Relaxed structures from a DFT study of Bi on Se's site in MgZnSe2 (P-4m2)

They can include metastable forms and reference structures, such as a clean host or a free molecule. Learned potentials proposed many of the starting structures, and made any amorphous part.

A periodic cell (BiMg12Se23Zn12, net moment 1 μB), relaxed in HSE06:
48
Lattice="-4.0806 -8.1612 -5.8158 4.0806 -8.1612 5.8158 -8.1612 4.0806 5.8158" pbc="T T T"
Zn -6.271 -6.092 -2.791
Se -2.138 -12.229 -1.623
Se -6.16 -8.181 -1.455
Se -1.971 -8.197 -1.432
Se -6.194 -4.032 -1.432
Se -1.989 -4.036 -1.433
Mg -8.183 -8.164 0.046
Mg -4.073 -8.152 -0.015
Mg -4.089 -4.064 -0.011
Mg -8.219 -4.041 0.079
Mg 0.033 -4.025 0.073
Se -0.036 -10.343 1.505
Se -4.068 -10.202 1.486
Se -8.151 -6.112 1.538
Se -4.055 -6.107 1.489
Se -0.024 -6.129 1.495
Se -4.049 -2.043 1.533
Se 0 -1.907 1.51
Bi 0.006 -14.283 1.605
Se -8.075 -2.016 1.584
Zn 2.008 -10.27 2.874
Zn -6.104 -10.211 2.861
Zn -2.074 -10.217 2.923
Zn -10.204 -6.06 2.891
Zn -6.074 -6.09 2.873
Zn -2.041 -6.121 2.911
Zn 2.011 -6.137 2.866
Zn -2.029 -2.012 2.923
Zn -6.052 -2.038 2.95
Zn -10.046 -2.033 3.051
Se -6.061 -12.261 4.225
Se -6.041 -8.154 4.217
Se 1.927 -8.198 4.201
Se -2.042 -8.165 4.287
Se -6.098 -4.094 4.317
Se -2.021 -4.075 4.283
Se -6.124 0.007 4.333
Mg -8.18 -8.09 5.519
Mg -4.071 -8.187 5.83
Mg -0.017 -8.174 5.833
Mg -4.052 -4.089 5.807
Mg -0.004 -4.102 5.83
Mg -8.104 -4.148 5.881
Se -4.117 -6.133 7.318
Se -0.067 -6.139 7.336
Se -4.09 -2.062 7.343
Zn -2.084 -6.165 8.698
Mg -4.114 -4.15 11.34

A periodic cell (BiMg12Se23Zn12, charge -1), relaxed in HSE06:
48
Lattice="-4.0806 -8.1612 -5.8158 4.0806 -8.1612 5.8158 -8.1612 4.0806 5.8158" pbc="T T T"
Zn -2.05 -10.152 -2.919
Zn -6.146 -6.111 -2.882
Se -2.077 -12.204 -1.579
Se -6.152 -8.188 -1.461
Se -1.984 -8.179 -1.468
Se -6.185 -4.044 -1.459
Se -1.996 -4.05 -1.472
Mg -4.051 -12.265 0.022
Mg -8.172 -8.162 0.04
Mg -4.065 -8.166 -0.021
Mg -4.082 -4.062 -0.042
Mg -8.222 -4.033 0.04
Bi 0.011 -14.278 1.423
Se -4.087 -10.203 1.516
Se -0.037 -10.148 1.52
Se -8.158 -6.098 1.523
Se -4.043 -6.103 1.479
Se 0.01 -6.126 1.545
Se 0.004 -2.095 1.53
Se -4.028 -2.046 1.522
Se -8.084 -2.022 1.571
Zn -6.127 -10.213 2.908
Zn -2.061 -10.212 2.925
Zn 1.989 -10.248 2.883
Zn -6.075 -6.09 2.852
Zn -2.038 -6.126 2.919
Zn 2.046 -6.128 2.942
Zn -10.167 -2.033 2.942
Zn -6.047 -2.034 2.906
Zn -2.012 -2.03 2.936
Se -6.107 -12.287 4.236
Se 1.988 -8.209 4.239
Se -6.081 -8.121 4.216
Se -2.054 -8.16 4.309
Se -6.085 -4.08 4.291
Se -2.023 -4.09 4.312
Se -6.11 -0.006 4.31
Mg -8.16 -8.01 5.693
Mg -8.183 3.93 5.706
Mg -4.108 -8.189 5.823
Mg 0.007 -8.163 5.822
Mg -8.116 -4.057 5.832
Mg -4.062 -4.093 5.825
Mg -8.138 -0.027 5.842
Se -4.125 -6.139 7.324
Se -0.054 -6.142 7.341
Se -4.095 -2.056 7.35
Zn -2.073 -6.156 8.685

A periodic cell (BiMg12Se23Zn12, charge +1), relaxed in HSE06:
48
Lattice="-4.0806 -8.1612 -5.8158 4.0806 -8.1612 5.8158 -8.1612 4.0806 5.8158" pbc="T T T"
Zn -6.401 -6.022 -2.733
Se -2.229 -12.244 -1.764
Se -6.144 -8.131 -1.489
Se -1.989 -8.176 -1.444
Se -6.264 -4.018 -1.335
Se -1.965 -3.986 -1.309
Mg -8.166 -8.151 0.035
Mg -4.084 -8.137 -0.008
Mg -4.119 -4.037 0.042
Mg 0.027 -8.398 0.066
Mg -8.302 -4.028 0.143
Mg 0.074 -3.957 0.166
Se -4.035 -10.236 1.427
Se -0.05 -6.216 1.408
Se -4.06 -6.103 1.485
Se -0.033 -1.715 1.481
Se -0.018 -10.866 1.555
Se -8.169 -6.116 1.554
Se -8.105 -1.989 1.618
Se -4.103 -2.016 1.571
Bi -0.011 -13.868 1.769
Zn -6.061 -10.239 2.791
Zn -10.242 -6.008 2.845
Zn -2.116 -10.305 2.938
Zn -6.073 -6.073 2.853
Zn -2.033 -6.139 2.874
Zn -2.055 -1.979 2.907
Zn -6.094 -2.035 3.01
Zn -9.968 -1.939 3.167
Se -5.957 -8.179 4.135
Se -6.103 -12.225 4.238
Se -2.025 -8.207 4.225
Se 1.891 -8.198 4.151
Se -2.029 -4.073 4.223
Se -6.133 -4.128 4.346
Se -6.136 0.027 4.367
Mg -8.188 -8.215 5.16
Mg -4.035 -8.195 5.809
Mg -0.044 -8.188 5.824
Mg -4.043 -4.099 5.78
Mg -0.022 -4.133 5.777
Se -4.111 -6.141 7.301
Se -0.103 -6.138 7.327
Se -4.071 -2.069 7.307
Zn -6.182 -2.098 8.567
Zn -6.087 -6.247 8.719
Zn -2.112 -6.156 8.728
Mg -4.169 -3.955 11.305

A periodic cell (BiMg12Se23Zn12, charge +3, net moment 2 μB), relaxed in HSE06 with forces of up to 0.22 eV/Å left:
48
Lattice="-4.0806 -8.1612 -5.8158 4.0806 -8.1612 5.8158 -8.1612 4.0806 5.8158" pbc="T T T"
Zn -2.276 -10.26 -2.956
Zn -6.676 -6.184 -2.623
Se -6.087 -4.129 -1.575
Se -2.033 -4.09 -1.612
Se -1.99 -12.22 -1.483
Se -6.127 -8.221 -1.534
Se -2.011 -8.247 -1.5
Mg -4.027 -4.152 -0.063
Mg -4.068 -12.222 0.01
Mg -4.107 -8.219 -0.007
Mg -8.116 -4.213 0.017
Mg -0.084 -8.006 0.221
Bi 0.312 -13.541 0.852
Se -0.025 -10.3 1.382
Se -4.147 -10.214 1.543
Se -3.956 -6.171 1.483
Se -8.026 -2.184 1.515
Se -4.124 -2.163 1.511
Se -0.117 -1.967 1.467
Se -8.159 -6.253 1.648
Se -0.004 -5.969 1.606
Zn -5.981 -5.696 2.537
Zn -2.073 -10.238 2.81
Zn -6.153 -10.43 2.916
Zn -2.13 -2.112 2.89
Zn -1.995 -6.122 3.028
Zn -6.067 -2.129 2.993
Zn -9.833 -2.105 3.071
Se -2.059 -8.245 4.243
Se 1.96 -8.204 4.208
Se -6.021 -12.455 4.271
Se -2.045 -4.078 4.334
Se -6.08 -0.101 4.343
Se -6.21 -4.227 4.421
Se -6.279 -8.562 4.626
Mg -8.048 -6.666 4.579
Mg -4.012 -8.279 5.847
Mg -0.032 -8.309 5.78
Mg -8.172 0.041 5.779
Mg -4.055 -4.181 5.856
Mg -4.043 -0.142 5.874
Se -0.046 -6.205 7.211
Se -4.069 -6.235 7.311
Se -4.086 -2.153 7.379
Zn -6.132 -6.129 8.592
Zn -2.046 -6.31 8.669
Zn -6.101 -2.02 8.741
Mg -4.093 -4.262 11.344

A periodic cell (BiMg12Se23Zn12, charge +3), relaxed in DD-RSH-CAM with forces of up to 0.15 eV/Å left:
48
Lattice="-4.0806 -8.1612 -5.8158 4.0806 -8.1612 5.8158 -8.1612 4.0806 5.8158" pbc="T T T"
Zn -2.33 -10.09 -2.997
Zn -6.648 -6.238 -2.621
Se -2.1 -12.105 -1.621
Se -2.038 -8.093 -1.591
Se -6.105 -8.264 -1.495
Se -6.075 -4.19 -1.508
Se -1.945 -3.989 -1.461
Mg -4.056 -12.232 0
Mg -4.051 -8.23 -0.034
Mg -3.987 -4.134 -0.03
Mg -8.081 -8.281 0.097
Mg -0.122 -8.07 0.062
Mg -8.099 -4.159 0.093
Bi 0.271 -13.353 0.892
Se -0.016 -10.613 1.359
Se -0.168 -1.966 1.417
Se -4.129 -10.224 1.525
Se -3.925 -6.191 1.452
Se -4.146 -2.165 1.545
Se -0.017 -6.122 1.563
Se -7.997 -2.153 1.579
Se -8.135 -6.23 1.671
Zn -5.927 -5.69 2.545
Zn -10.06 -1.833 2.848
Zn -6.132 -10.371 2.944
Zn -2.107 -10.334 2.871
Zn -2.14 -2.143 2.907
Zn -1.996 -6.172 3.026
Zn -6.071 -2.107 3.068
Se 1.851 -8.159 4.145
Se -6.017 -12.387 4.349
Se -2.042 -8.301 4.256
Se -2.04 -4.125 4.349
Mg -8.072 -6.788 4.414
Se -6.037 -0.058 4.415
Se -6.177 -4.259 4.463
Se -6.216 -8.515 4.665
Mg -0.047 -8.322 5.824
Mg -3.961 -8.284 5.902
Mg -4.031 -4.184 5.886
Mg -8.104 -0.027 5.869
Se -0.039 -6.198 7.216
Se -4.053 -6.222 7.347
Se -4.059 -2.144 7.38
Zn -6.135 -6.163 8.634
Zn -2.017 -6.27 8.715
Zn -6.103 -1.956 8.7
Mg -4.199 -4.532 11.106

A periodic cell (BiMg12Se23Zn12, charge +2, net moment 1 μB), relaxed in DD-RSH-CAM with forces of up to 0.12 eV/Å left:
48
Lattice="-4.0806 -8.1612 -5.8158 4.0806 -8.1612 5.8158 -8.1612 4.0806 5.8158" pbc="T T T"
Zn -2.306 -10.14 -2.956
Zn -6.622 -6.155 -2.646
Se -2.099 -12.171 -1.58
Se -6.098 -8.205 -1.518
Se -2.008 -8.147 -1.529
Se -6.098 -4.11 -1.517
Se -1.965 -4.028 -1.533
Mg -3.991 -4.123 -0.072
Mg -4.064 -12.217 0.017
Mg -4.055 -8.209 -0.024
Mg -8.073 -8.278 0.093
Mg -8.125 -4.189 0.078
Mg -0.092 -8.05 0.167
Bi 0.329 -13.895 0.898
Se -0.063 -10.321 1.337
Se -0.115 -1.905 1.397
Se -4.152 -10.202 1.53
Se -3.956 -6.157 1.457
Se -0.025 -5.997 1.541
Se -4.104 -2.143 1.504
Se -7.976 -2.186 1.578
Se -8.143 -6.254 1.693
Zn -5.966 -5.681 2.577
Zn -2.066 -10.244 2.809
Zn -2.089 -2.092 2.868
Zn -10.036 -1.965 2.895
Zn -6.14 -10.417 2.964
Zn -1.995 -6.12 3.009
Zn -6.028 -2.129 3.038
Se 1.87 -8.219 4.12
Se -6.012 -12.476 4.3
Se -2.086 -8.24 4.259
Se -2.035 -4.068 4.338
Se -6.023 -0.085 4.39
Se -6.165 -4.222 4.468
Mg -8.102 -6.882 4.655
Se -6.287 -8.653 4.754
Mg -0.042 -8.307 5.764
Mg -8.123 0.065 5.801
Mg -4.008 -8.322 5.896
Mg -4.026 -4.179 5.875
Se -0.025 -6.205 7.194
Se -4.061 -6.243 7.303
Se -4.067 -2.146 7.381
Zn -6.177 -6.184 8.561
Zn -2.028 -6.316 8.672
Zn -6.132 -2.008 8.704
Mg -4.184 -4.224 11.23

A periodic cell (BiMg12Se23Zn12, charge +1, net moment 2 μB), relaxed in DD-RSH-CAM:
48
Lattice="-4.0806 -8.1612 -5.8158 4.0806 -8.1612 5.8158 -8.1612 4.0806 5.8158" pbc="T T T"
Zn -6.499 -6.12 -2.84
Se -2.112 -12.238 -1.563
Se -6.111 -8.155 -1.517
Se -1.974 -8.187 -1.451
Se -6.125 -4.082 -1.517
Se -1.982 -4.053 -1.445
Mg -8.141 -8.149 0.019
Mg -4.061 -8.134 -0.011
Mg -8.14 -4.081 0.037
Mg -4.069 -4.091 -0.008
Se -4.098 -10.185 1.476
Se -0.033 -10.234 1.545
Se -8.126 -6.119 1.525
Se -4.062 -6.114 1.495
Se -0.007 -6.121 1.526
Se -4.04 -2.053 1.495
Se -7.991 -2.03 1.499
Se 0.022 -2.005 1.542
Bi 0.053 -14.263 1.683
Zn -6.125 -10.191 2.874
Zn -2.109 -10.194 2.912
Zn 2.019 -10.238 2.908
Zn -10.161 -6.085 2.899
Zn -6.07 -6.092 2.902
Zn -2.046 -6.118 2.918
Zn -2.043 -2.046 2.913
Zn -9.848 -2.038 3.048
Zn -6.014 -2.038 2.958
Se -6.079 -12.218 4.303
Se -6.069 -8.164 4.291
Se -2.063 -8.164 4.295
Se 1.958 -8.163 4.261
Se -6.104 -4.087 4.335
Se -2.053 -4.074 4.298
Se -6.102 0.013 4.343
Mg -8.188 -7.849 5.538
Mg -0.046 -8.192 5.81
Mg -4.058 -8.143 5.843
Mg -4.066 -4.077 5.823
Mg -0.034 -4.055 5.805
Mg -8.111 -4.082 5.875
Mg -8.115 0.001 5.877
Se -4.127 -6.107 7.336
Se -0.177 -6.122 7.254
Se -4.078 -2.035 7.32
Zn -2.123 -6.133 8.748
Zn -6.116 -2.043 8.686
Mg -4.121 -4.364 11.375

A periodic cell (BiMg12Se23Zn12, net moment 1 μB), relaxed in DD-RSH-CAM:
48
Lattice="-4.0806 -8.1612 -5.8158 4.0806 -8.1612 5.8158 -8.1612 4.0806 5.8158" pbc="T T T"
Zn -6.294 -6.099 -2.774
Se -2.132 -12.228 -1.614
Se -6.161 -8.187 -1.433
Se -1.974 -8.198 -1.423
Se -6.186 -4.029 -1.422
Se -1.994 -4.029 -1.418
Mg -4.071 -8.151 -0.01
Mg -4.089 -4.063 -0.005
Mg -8.183 -8.164 0.054
Mg -8.213 -4.043 0.073
Mg 0.03 -4.029 0.072
Se -0.032 -10.336 1.48
Se -4.067 -10.207 1.473
Se -8.159 -6.109 1.529
Se -4.055 -6.106 1.481
Se -0.021 -6.13 1.481
Se -4.052 -2.039 1.523
Se -0.002 -1.913 1.485
Bi 0.01 -14.281 1.616
Se -8.074 -2.015 1.563
Zn 2.006 -10.275 2.865
Zn -6.1 -10.212 2.86
Zn -2.067 -10.221 2.914
Zn -10.212 -6.055 2.887
Zn -6.078 -6.087 2.872
Zn -2.039 -6.123 2.91
Zn 2.008 -6.137 2.865
Zn -2.027 -2.011 2.921
Zn -6.056 -2.038 2.954
Zn -10.025 -2.029 3.067
Se -6.067 -12.26 4.24
Se -6.045 -8.154 4.227
Se 1.933 -8.201 4.207
Se -2.044 -8.17 4.296
Se -6.099 -4.094 4.332
Se -2.026 -4.075 4.292
Se -6.122 0.007 4.349
Mg -8.178 -8.091 5.518
Mg -4.071 -8.182 5.825
Mg -0.018 -8.176 5.827
Mg -4.051 -4.09 5.809
Mg -0.004 -4.101 5.822
Mg -8.108 -4.143 5.879
Se -4.111 -6.132 7.308
Se -0.07 -6.139 7.315
Se -4.09 -2.065 7.334
Zn -2.079 -6.165 8.701
Mg -4.116 -4.147 11.346

A periodic cell (BiMg12Se23Zn12, charge -1), relaxed in DD-RSH-CAM:
48
Lattice="-4.0806 -8.1612 -5.8158 4.0806 -8.1612 5.8158 -8.1612 4.0806 5.8158" pbc="T T T"
Zn -2.052 -10.147 -2.922
Zn -6.154 -6.111 -2.875
Se -2.08 -12.198 -1.568
Se -1.984 -8.178 -1.451
Se -1.995 -4.051 -1.455
Se -6.152 -8.188 -1.444
Se -6.184 -4.042 -1.443
Mg -4.051 -12.263 0.021
Mg -8.173 -8.162 0.041
Mg -4.065 -8.166 -0.02
Mg -4.082 -4.063 -0.041
Mg -8.223 -4.034 0.039
Bi 0.01 -14.278 1.42
Se -4.089 -10.203 1.502
Se -0.037 -10.146 1.502
Se -8.159 -6.098 1.509
Se -4.041 -6.103 1.464
Se 0.013 -6.126 1.535
Se 0.002 -2.097 1.512
Se -4.028 -2.046 1.507
Se -8.081 -2.021 1.554
Zn -6.075 -6.087 2.85
Zn 1.988 -10.253 2.879
Zn -6.129 -10.213 2.911
Zn -2.061 -10.213 2.923
Zn -2.038 -6.126 2.919
Zn 2.048 -6.128 2.946
Zn -10.16 -2.033 2.947
Zn -6.046 -2.034 2.907
Zn -2.011 -2.029 2.935
Se -6.105 -12.29 4.247
Se 1.986 -8.214 4.248
Se -6.079 -8.116 4.227
Se -2.054 -8.161 4.323
Se -6.085 -4.08 4.306
Se -2.023 -4.089 4.326
Se -6.109 -0.007 4.326
Mg -8.161 -8.009 5.69
Mg -8.184 3.929 5.703
Mg -4.108 -8.188 5.822
Mg 0.008 -8.164 5.82
Mg -8.115 -4.054 5.833
Mg -4.061 -4.092 5.824
Mg -8.137 -0.03 5.843
Se -4.125 -6.139 7.308
Se -0.057 -6.142 7.323
Se -4.095 -2.057 7.336
Zn -2.073 -6.159 8.685

A periodic cell (BiMg12Se23Zn12, charge +1), relaxed in DD-RSH-CAM:
48
Lattice="-4.0806 -8.1612 -5.8158 4.0806 -8.1612 5.8158 -8.1612 4.0806 5.8158" pbc="T T T"
Zn -2.085 -10.088 -2.971
Zn -6.42 -6.022 -2.722
Se -2.23 -12.245 -1.754
Se -6.143 -8.134 -1.472
Se -1.987 -8.182 -1.425
Se -6.259 -4.015 -1.32
Se -1.969 -3.981 -1.292
Mg -8.165 -8.153 0.037
Mg -4.084 -8.137 -0.008
Mg -4.119 -4.037 0.044
Mg 0.027 -8.4 0.07
Mg -8.298 -4.03 0.141
Mg 0.071 -3.957 0.166
Se -4.03 -10.235 1.41
Se -0.051 -6.217 1.391
Se -0.019 -10.876 1.538
Se -8.172 -6.118 1.541
Se -4.058 -6.104 1.469
Se -0.035 -1.713 1.464
Se -8.102 -1.989 1.6
Se -4.103 -2.016 1.557
Bi -0.01 -13.85 1.767
Zn -6.057 -10.239 2.787
Zn -6.072 -6.071 2.849
Zn -2.113 -10.305 2.937
Zn -2.033 -6.139 2.874
Zn -2.055 -1.98 2.907
Zn -6.093 -2.036 3.013
Zn -9.95 -1.94 3.182
Se -5.955 -8.178 4.144
Se -2.026 -8.207 4.238
Se 1.891 -8.197 4.165
Se -2.03 -4.074 4.238
Se -6.102 -12.223 4.254
Se -6.135 -4.131 4.364
Se -6.136 0.027 4.384
Mg -8.188 -8.208 5.149
Mg -4.034 -8.194 5.807
Mg -0.046 -8.19 5.822
Mg -4.043 -4.098 5.78
Mg -0.023 -4.132 5.775
Se -4.111 -6.139 7.285
Se -0.107 -6.139 7.306
Se -4.071 -2.069 7.296
Zn -6.184 -2.099 8.564
Zn -6.089 -6.249 8.716
Zn -2.113 -6.156 8.728
Mg -4.17 -3.957 11.303

A periodic cell (BiMg12Se23Zn12, charge +3, net moment 2 μB), relaxed in DD-RSH-CAM with forces of up to 0.16 eV/Å left:
48
Lattice="-4.0806 -8.1612 -5.8158 4.0806 -8.1612 5.8158 -8.1612 4.0806 5.8158" pbc="T T T"
Zn -2.288 -10.26 -2.971
Zn -6.665 -6.186 -2.626
Se -2.031 -4.088 -1.6
Se -1.984 -12.209 -1.469
Se -2 -8.264 -1.482
Se -6.125 -8.225 -1.511
Se -6.089 -4.13 -1.548
Mg -4.021 -4.149 -0.066
Mg -4.065 -12.22 0.008
Mg -4.098 -8.225 -0.01
Mg -8.118 -4.218 0.028
Mg -0.08 -8.014 0.23
Bi 0.303 -13.528 0.816
Se -0.029 -10.304 1.372
Se -0.132 -1.967 1.442
Se -4.144 -10.214 1.528
Se -3.938 -6.174 1.454
Se -8.034 -2.184 1.502
Se -4.13 -2.164 1.496
Se -0.002 -5.968 1.589
Se -8.16 -6.257 1.653
Zn -5.964 -5.704 2.533
Zn -2.073 -10.244 2.816
Zn -6.152 -10.422 2.912
Zn -2.136 -2.111 2.893
Zn -1.993 -6.124 3.027
Zn -6.071 -2.131 2.998
Zn -9.83 -2.113 3.087
Se 1.956 -8.2 4.223
Se -6.016 -12.449 4.285
Se -2.062 -8.247 4.261
Se -6.218 -4.241 4.433
Se -2.046 -4.078 4.351
Se -6.076 -0.095 4.36
Se -6.284 -8.536 4.627
Mg -8.058 -6.657 4.592
Mg -4.016 -8.279 5.849
Mg -0.035 -8.31 5.782
Mg -8.172 0.041 5.776
Mg -4.061 -4.182 5.852
Mg -4.043 -0.14 5.882
Se -0.034 -6.202 7.192
Se -4.071 -6.235 7.295
Se -4.09 -2.157 7.363
Zn -6.137 -6.128 8.593
Zn -2.042 -6.307 8.661
Zn -6.101 -2.012 8.745
Mg -4.093 -4.271 11.332
